Simulation summary

| crystal | space group | case | theory | result |
|---|---|---|---|---|
| Sc2TiO5 | Cmc21 | - | DFT-r2SCAN | volume per atom 12.5 A^3/atom |
| (01-12)-oriented Sc3Ti4WN8 surface | R-3m, no. 166 | - | RPA, on RPBE's structures | RPA adsorption energy of CO -1.31 eV |
| cupric metaphosphate (CuP2O6) | C2/c, no. 15 | - | r2SCAN+U+rVV10 | heat of formation -2.06 eV atom⁻¹ |
| Mg31SnTe24S8 | Cm, no. 8 | - | HSEsol | calculated fundamental gap including spin–orbit effects 1.87 eV; mass per unit volume 3.59 g/cm³; decomposition energy (negative if stable) 62 meV/atom |
| (001)-oriented Cu2NiAl surface | I4/mmm, no. 139 | spin-unpolarized | DFT-PBEsol | surface energy σ 1.84 J/m^2 |
| La2NTe | P4/nmm, no. 129 | - | DFT-r2SCAN | net spin moment 0.00 μB per atom |
| Ca15PoS14 | Immm, no. 71 | - | r2SCANh | heat of formation -2.41 eV atom⁻¹ |
| W2MoTe6 | Cm, no. 8 | - | DFT-HSE06 | calculated direct band gap 1.40 eV; calculated fundamental gap including spin–orbit effects 1.06 eV |